Simulation summary

| Compound | Symmetry | Case | Method | Remark | Formation energy [eV] |
|---|---|---|---|---|---|
| ZrTa3C4 | P21/m | neutral C vacancy (next to 5 Ta and 1 Zr), 32-atom cell, from the pure elements | DFT (r2SCAN) | - | 0.89 |
| MgCdZn2O4 | P3m1 | neutral Cd interstitial, 32-atom cell, from the pure elements | DFT (PBEsol) | - | 2.90 |
| Cd$_{2}$SeTe | P3m1, No. 156 | neutral Cd-on-Te antisite defect, (0001) biaxial strain ε = +1.5%, 36-atom cell, relative to the pure elements | PET-OMat-S+D3(BJ) (machine-learned potential) | - | 2.85 |
| Ga$_{5}$AlN$_{6}$ | Cm, No. 8 | neutral Ga vacancy (site 4 of 5), vs. pure elements, 36 atoms/cell | DFT (PBE) | doubtful: it includes the strain energy of another functional's geometry | 7.04 |
| CdP$_{2}$ | Pna2$_{1}$, No. 33 | neutral Li interstitial, supercell of 24 atoms, under phosphorus-rich conditions | SCAN | doubtful: it includes the strain energy of another functional's geometry | 0.26 |
| Hf4N3 | R3m | neutral Hf vacancy (site 1 of 4), 28-atom cell, Hf-rich | DFT (PBE) | doubtful: it includes the strain energy of another functional's geometry | 2.80 |
| baddeleyite-type HfO$_{2}$ | - | neutral O vacancy (3-fold site), supercell of 24 atoms, under oxygen-rich conditions | SevenNet-0 (machine-learned potential) | - | 7.24 |
| Sn2Si3 | R3m | neutral Si vacancy (site 2 of 6), 30-atom cell, Si-rich | AM05 | doubtful: it includes the strain energy of another functional's geometry | 1.67 |
| BaSrTi$_{2}$O$_{6}$ | I4mm, No. 107 | neutral O vacancy (6-fold site), vs. pure elements, 40 atoms/cell | SevenNet-0 (machine-learned potential) | - | 4.77 |
| ZrTi$_{3}$O$_{8}$ | P1, No. 1 | neutral Li interstitial, vs. pure elements, 24 atoms/cell | SevenNet-l3i5+D3(BJ) (machine-learned potential) | - | -0.62 |
| Hf$_{2}$ZrS$_{4}$Se$_{2}$ | C2/m, No. 12 | neutral Hf self-interstitial, vs. pure elements, 27 atoms/cell | PBE+D3(BJ) | - | -1.58 |
| D019 WCo$_{3}$ | P6$_{3}$/mmc, No. 194 | neutral N interstitial, supercell of 24 atoms, under tungsten-rich conditions | DFT (r2SCAN) | doubtful: it includes the strain energy of another functional's geometry | 1.03 |
| MgAl$_{3}$B$_{8}$ | Pmmm, No. 47 | neutral Al vacancy (site 2 of 2), vs. pure elements, 48 atoms/cell | DFT (PBE) | doubtful: it includes the strain energy of another functional's geometry | 0.69 |
| TaNbN | P31m | neutral B interstitial, 27-atom cell, from the pure elements | MACE-MPA-0 (machine-learned potential) | - | -0.03 |
| Ta10Ge3Si3 | Fmm2 | neutral Ta vacancy (next to 2 Ge, 3 Si and 6 Ta), 32-atom cell, from the pure elements | revTPSS | doubtful: it includes the strain energy of another functional's geometry | 3.28 |
| In4P3Sb | P3m1 | neutral Sb-on-In antisite (site 3 of 4), 32-atom cell, from the pure elements | MACE-MPA-0 (machine-learned potential) | - | 1.26 |
| Li$_{4}$Au$_{2}$SiSn | R3m, No. 160 | neutral Au vacancy (11-fold site), vs. pure elements, 32 atoms/cell | AM05 | doubtful: it includes the strain energy of another functional's geometry | 1.75 |
| HfTaNbC$_{3}$ | Imm2, No. 44 | neutral Ta vacancy, vs. pure elements, 30 atoms/cell | DFT (r2SCAN) | - | 5.36 |
| In4AlPAs4 | Cm | neutral Al-on-In antisite (site 2 of 4), 30-atom cell, from the pure elements | DFT (PBEsol) | - | -0.46 |
| BaScO$_{2}$I | Cmcm, No. 63 | neutral Ba vacancy, vs. pure elements, 30 atoms/cell | DFT (PBE) | doubtful: it includes the strain energy of another functional's geometry | 8.27 |
| Sc$_{2}$InAlN$_{4}$ | Pmm2, No. 25 | neutral In vacancy, vs. pure elements, 32 atoms/cell | PET-OMat-S (machine-learned potential) | - | 4.08 |
| willemite-II Si$_{3}$N$_{4}$ | - | neutral H interstitial, supercell of 28 atoms, under silicon-rich conditions | PBEsol+D3 | doubtful: it includes the strain energy of another functional's geometry | 2.55 |
| MoTaS$_{4}$ | P-6m2, No. 187 | neutral H interstitial, vs. pure elements, 24 atoms/cell | vdW-DF-C09 | doubtful: it includes the strain energy of another functional's geometry | 0.05 |
| InGa$_{2}$Al$_{2}$Sb$_{5}$ | Cm, No. 8 | neutral Al-on-Ga antisite defect (site 2 of 2), vs. pure elements, 30 atoms/cell | DFT (PBE) | - | 0.01 |